## Al₂LiNaTe₄ (I-4)
DFT-r2SCAN results
volume per atom: 32.4 Å³ per atom

## Hf₇BiO₁₆ (P1)
DFT-r2SCAN results
volume per atom: 11.4 Å³ per atom